Computed values

Compound  Symmetry  Case  Functional  Remark  γ$_{surf}$ [J/m^2]
(0001) rhombohedral As$_2$Bi$_2$Se$_3$ surface  R$\bar{3}$m  -  r2SCAN+D4  -  0.2
(11$\bar{2}$3) hexagonal MgMo$_3$N$_6$V surface  P6$_3$22  -  DFT-PBEsol  -  2.3
(101) tetragonal As$_2$Be$_2$Cl$_3$Li$_9$O$_2$ surface  I4/mmm  -  DFT (r2SCAN)  -  0.6
(01$\bar{1}$2) rhombohedral Hf$_3$O surface  R$\bar{3}$c  -  DFT (r2SCAN)  -  2.2
AgMn2AlTe4  I-42m  (213) surface  r2SCAN+rVV10  may be polar  0.6
(001) monoclinic Pd$_2$V surface  C2/c  -  DFT (r2SCAN)  -  1.6
(10$\bar{1}$2) hexagonal AlC$_2$Fe$_2$Nb surface  P6$_3$/mmc  spin-unpolarized  DFT-PBEsol  -  2.3
LuMnSiO5  C2/c  (100) surface  DFT (r2SCAN)  -  0.7
Ti2WCo9  P-3m1  (10-10) surface  DFT (r2SCAN)  -  2.7
Rb6As2TeSe3S4  Cm  (310) surface  DFT (r2SCAN)  -  0.2
(131) orthorhombic AuRb surface  Cmcm  -  DFT (r2SCAN)  -  0.2
(100) triclinic CoPd$_7$S$_2$ surface  P1  -  DFT (r2SCAN)  -  1.1
(211) cubic Pt$_2$ScZn surface  Fm$\bar{3}$m  -  DFT (r2SCAN)  -  1.5
(001) tetragonal Cl$_2$Li$_4$O surface  I4/mmm  -  DFT (r2SCAN)  -  0.2
(010) orthorhombic Ba$_5$O$_{13}$Re$_2$Ti$_2$ surface  Cmcm  -  DFT (r2SCAN)  -  0.4
(10$\bar{1}$1) rhombohedral Bi$_4$In$_3$LiZn surface  R3m  -  r2SCAN+rVV10  -  0.5
(110) triclinic As$_7$La$_3$Li$_{12}$ surface  P1  -  DFT (r2SCAN)  -  0.7
(10$\bar{1}$0) hexagonal B$_3$Co$_3$FeNi$_3$ surface  P6$_3$mc  -  DFT-PBEsol  -  2.7
(1$\bar{1}$0) triclinic CoPd$_5$Si$_2$ surface  P$\bar{1}$  -  DFT (r2SCAN)  -  1.6
(001) orthorhombic AsGaPd$_2$ surface  Pmn2$_1$  -  DFT (r2SCAN)  -  1.1
(112) orthorhombic NiSiV surface  Pnma  -  DFT (r2SCAN)  -  2.3
(01$\bar{1}$2) rhombohedral OsPaPt$_3$Sb$_4$Sc$_3$ surface  R3m  -  DFT (r2SCAN)  -  1.2
(001) tetragonal C$_2$Co$_2$LuY surface  P$\bar{4}$m2  -  DFT (r2SCAN)  -  2.1
(110) orthorhombic BeC$_2$CaO$_6$ surface  C222$_1$  -  DFT (r2SCAN)  -  0.7